Simulation summary

crystal & space group & functional & magnetic moment per atom [μB per atom] \\
\hline
beta-Nb$_{3}$Br$_{8}$ & - & DFT-LDA & 0.00 \\
IrO2 & P42/mnm & HSE06+D3 & 0.31 \\